GeSb2Se2Te2, sheet by DFT (LDA) (remark: doubtful) => ionisation energy 5.8 eV
ordered Zr<sub>0.5</sub>Ti<sub>0.5</sub>SnS<sub>4</sub>, freestanding sheet, +1.5% biaxial strain in its plane by DFT (PBEsol) => ionisation energy 6.7 eV
MoSSe, freestanding sheet, +1% biaxial strain in its plane by DFT (r2SCAN) (remark: doubtful) => ionisation energy 6.1 eV
ordered Sn<sub>0.5</sub>Ge<sub>0.5</sub>Se, freestanding sheet, +4.5% biaxial strain in its plane by rev-vdW-DF2 => ionisation energy 5.4 eV
HfS<sub>2</sub>, freestanding sheet by DFT (PBE) => ionisation energy 6.4 eV
TiSeTe, freestanding sheet by hybrid DFT (HSE06) => ionisation energy 6.0 eV
WSeTe, freestanding sheet, +1.2% biaxial strain in its plane by HSE06@PBE => ionisation energy 5.0 eV
VMoO<sub>5</sub>, freestanding sheet, +1% uniaxial strain in its plane, at right angles to a shortest lattice vector by DFT (r2SCAN) => ionisation energy 6.2 eV
ZrSSe, freestanding sheet by LAK (remark: doubtful) => ionisation energy 6.4 eV
SnMgO2, sheet, -3% uniaxial strain along a shortest lattice vector by HSEsol (remark: doubtful) => ionisation energy 4.2 eV
AuBr, freestanding sheet by PBE0@PBE => ionisation energy 6.4 eV
GeBiSbS<sub>4</sub>, freestanding sheet by MS2 => ionisation energy 6.0 eV
Hf<sub>2</sub>TiS<sub>3</sub>Se<sub>3</sub>, freestanding sheet, on the lattice of Hf2ZrS3Se3 by SCAN => ionisation energy 6.1 eV
TiSSe, freestanding sheet, on the lattice of SnSSe by HSE06+SOC (remark: doubtful) => ionisation energy 6.2 eV
InS, freestanding sheet, +1.6% biaxial strain in its plane by PBE+D3 => ionisation energy 6.2 eV
MnMgSSe, freestanding sheet by DFT (r2SCAN) (remark: not the ground state; doubtful) => ionisation energy 5.9 eV
GeSc<sub>2</sub>Te<sub>4</sub>, freestanding sheet, +1.6% uniaxial strain along a shortest lattice vector by SCAN => ionisation energy 5.5 eV
PbSe, freestanding sheet, +4.8% biaxial strain in its plane by DFT (PBEsol) => ionisation energy 4.9 eV
LiBiCl4, sheet, +1.5% biaxial strain in its plane by DFT (PBE) => ionisation energy 7.6 eV
BiSbTe<sub>3</sub>, freestanding sheet, +0.8% biaxial strain in its plane by PBE0@PBE (remark: doubtful) => ionisation energy 5.6 eV
NiIBr, freestanding sheet, +2% biaxial strain in its plane by DFT (r2SCAN) (remark: doubtful) => ionisation energy 5.7 eV
GeGaSbTe<sub>4</sub>, freestanding sheet, +2.4% biaxial strain in its plane by DFT (PBE) (remark: doubtful) => ionisation energy 5.1 eV
HfSSe, freestanding sheet, +1.6% uniaxial strain along a shortest lattice vector, other dimensions held by SCAN => ionisation energy 6.1 eV
CdBr<sub>2</sub>, freestanding sheet, on the lattice of CdCl2 by rSCAN => ionisation energy 7.4 eV
ordered MoS<sub>1.5</sub>Se<sub>0.5</sub>, freestanding sheet, +2.4% biaxial strain in its plane by MS2 (remark: doubtful) => ionisation energy 6.0 eV
As<sub>2</sub>Te<sub>3</sub>, freestanding sheet by DFT (r2SCAN) => ionisation energy 4.8 eV
BiInTe3, sheet by WC (remark: doubtful) => ionisation energy 4.5 eV
SnSSe, freestanding sheet by DFT (r2SCAN) (remark: doubtful) => ionisation energy 6.4 eV
NaSbSeTe, freestanding sheet by RPBE => ionisation energy 4.9 eV
SnO, freestanding sheet by DFT (LDA) => ionisation energy 5.8 eV
CuTe<sub>2</sub>Br, freestanding sheet by PBE+D3(BJ) => ionisation energy 5.0 eV
Pt3S3Te2Se, sheet, +1% biaxial strain in its plane by DFT (LDA) (remark: doubtful) => ionisation energy 5.2 eV